Simulation summary

compound & space group & system & method & remark & ω$_{max}$(Γ) [cm-1] \\
\hline
Ti3Co2Al3 & P-62m & - & DFT (PBEsol) & without LO-TO splitting & 371 \\
Cr1 N1 Ti1 & P4/nmm & - & DFT (PBEsol) & without LO-TO splitting & 641 \\
Co1 Ni7 & Fm$\bar{3}$m & - & SevenNet-0 (machine-learned potential) & without LO-TO splitting & 320 \\
C1 Hf2 Mg1 & Cmcm & - & PET-OMAD-S (machine-learned potential) & without LO-TO splitting & 608 \\
Ge1 Mg2 O6 Zr1 & R3 & - & DFT (PBEsol) & doubtful: two programs disagree under PBEsol; without LO-TO splitting & 738 \\
Pt1 Pu1 & R$\bar{3}$m & - & DFT (r2SCAN) & not the ground state; doubtful; without LO-TO splitting & 119 \\
Sr2LuFeO6 & Fm-3m & - & MACE-MPA-0+D3(BJ) (machine-learned potential) & without LO-TO splitting & 649 \\
C$_7$H$_4$F$_2$Se & P2$_1$/m & - & r2SCAN+D3(BJ) & without LO-TO splitting & 3190 \\
TaMnAl2 & P4/mmm & - & PET-OMat-S (machine-learned potential) & without LO-TO splitting & 317 \\
Ag1 Au4 Sn3 Sr2 & P$\bar{4}$m2 & - & DFT (PBEsol) & without LO-TO splitting & 180 \\
Ga2 Ir2 Sc1 Sr1 & P$\bar{3}$m1 & - & SevenNet-l3i5 (machine-learned potential) & without LO-TO splitting & 191 \\
MgPbSSe & P-6m2 & -0.8% biaxial strain in the (0001) plane & DFT (PBEsol) & without LO-TO splitting & 349 \\